Calculated properties

compound	symmetry	case	method	remark	result
rhombohedral Al3PtW2	R-3m	-	revTPSS	-	average DOS within approximately ±0.4 eV of the Fermi level 0.399 states/eV per atom
orthorhombic Co6NiTi5	Immm	-	vdW-DF3-opt1	-	average DOS within approximately ±0.4 eV of the Fermi level 0.812 states/eV per atom
orthorhombic GeV6W	Amm2	neutral point defect Vac_{V} (site 1 of 4), cell size N_atoms = 32	AM05	-	average DOS within approximately ±0.4 eV of the Fermi level 1.021 states/eV per atom
triclinic AgF6Hg	P-1	neutral point defect V_{Hg}, cell size N_atoms = 32	MVS	-	average DOS within approximately ±0.4 eV of the Fermi level 0.261 states/eV per atom
monoclinic As5PY6	C2/m	point defect Sr_{Y} (site 1 of 2), substitution level 1/18	HISS	-	average DOS within approximately ±0.4 eV of the Fermi level 0.107 states/eV per atom
triclinic C7Hf3NbTa3	P1	-	rev-vdW-DF2	-	average DOS within approximately ±0.4 eV of the Fermi level 0.272 states/eV per atom
orthorhombic Sc7Si2Te2	Imm2	point defect P_{Te} (7-fold site), substitution level 1/6	r²SCAN	-	average DOS within approximately ±0.4 eV of the Fermi level 0.882 states/eV per atom
monoclinic La2PdRh	Pm	-	LDA	-	average DOS within approximately ±0.4 eV of the Fermi level 0.609 states/eV per atom
cubic Al3IrTi	Pm-3m	neutral point defect B_{i}, cell size N_atoms = 30	v2-sregTM	-	average DOS within approximately ±0.4 eV of the Fermi level 0.734 states/eV per atom; spin polarisation near the Fermi level 30.79 %; net magnetic moment of the simulation cell (spin only) 5.921 μ_B; maximum local spin moment 0.665 μ_B
orthorhombic Al3CuRh4	Pmmm	point defect Li_{Cu}, substitution level 1/4	PBEsol	-	average DOS within approximately ±0.4 eV of the Fermi level 0.385 states/eV per atom
rhombohedral Al6CuLa2Si4	R-3m	point defect Ca_{La}, substitution level 1/8	HISS	-	average DOS within approximately ±0.4 eV of the Fermi level 0.206 states/eV per atom
tetragonal Ca2In2NSr2	I41/amd	-	PBEsol	-	average DOS within approximately ±0.4 eV of the Fermi level 0.419 states/eV per atom; modulus of rigidity (Hill average) 31.44 GPa; E_VRH 75.42 GPa; single-crystal elastic constant C11 89.15 GPa; single-crystal elastic constant C12 13.57 GPa; single-crystal elastic constant C13 25.70 GPa
orthorhombic Mn4NbTi3	Pmmm	point defect W_{Ti} (14-fold site), substitution level 1/12	optB88-vdW	-	average DOS within approximately ±0.4 eV of the Fermi level 0.915 states/eV per atom
rhombohedral Mg2MnS8Sc3	R-3m	point defect Bi_{Mg}, substitution level 1/4	PBEsol	-	average DOS within approximately ±0.4 eV of the Fermi level 0.142 states/eV per atom; spin polarisation near the Fermi level 82.64 %; net magnetic moment of the simulation cell (spin only) 9 μ_B; maximum local spin moment 4.084 μ_B
monoclinic ordered TiSi0.75Ge0.25	P2/m	point defect As_{Si} (site 1 of 3), 8.33% As doping	PBEsol	doubtful: it relaxed to a cell whose proportions differ from the given one's by over 8%	average DOS within approximately ±0.4 eV of the Fermi level 0.589 states/eV per atom
tetragonal AgNiZr4	P4/mcc	-	WC	-	average DOS within approximately ±0.4 eV of the Fermi level 1.312 states/eV per atom